When the etch step (*C)3CH + HCl(g) → (*C)3CCl + H2(g) (HCl replacing H) on diamond(111) with one H on each top C atom (periodic slab with a lateral area of 0.88 nm²) is calculated with r2SCAN+rVV10, the dipole moment change Δμ_z per cell (z pointing out of the surface, after minus before the step, any volatile product removed) is -0.22 e Å.
We ran r2SCAN+rVV10 on the etch step NF3(g) → 2 F (each on 1 Al) + NF (on 2 Al and 2 O), with the surface's Al-O formed, and Al-O parted (NF3 breaking its N-F bond) on bare amorphous Al2O3 (1.11 nm² cell) (remark: one patch of a glass that a learned potential made) and found that its change in surface-normal dipole per cell with products adsorbed vs. the pre-reaction surface (outward positive) is -0.28 e Å.
We ran r2SCAN+rVV10 on the etch step (*Ge)(*GeH)2GeF + H2O(g) → (*GeH)2GeF(OH) + *GeH (H2O breaking the Ge-Ge back bond) on slab of Ge(110) whose top-layer atoms are each capped with one H (periodic slab with a lateral area of 1.36 nm²) and found that its change in surface-normal dipole per cell at the TS vs. the pre-reaction surface (outward positive) is 0.07 e Å, its Hirshfeld charge on the reacting O atom at the transition state is -0.19 e, its Hirshfeld charge on the reacting H atom at the transition state is 0.03 e and its change in surface-normal dipole per cell with products adsorbed vs. the pre-reaction surface (outward positive) is -0.03 e Å.
We ran r2SCAN+rVV10 on the reaction WF6 → WF5* + F* (dissociative adsorption) on bare Cu2O(111) (periodic cell with a 1.24 nm² cross section) (remark: other bonds change too) and found that its out-of-plane dipole moment change per cell from the starting surface to the transition state (outward positive) is -0.53 e Å and its outward dipole moment change of the cell, from the pre-step surface to the adsorbed products is -0.41 e Å.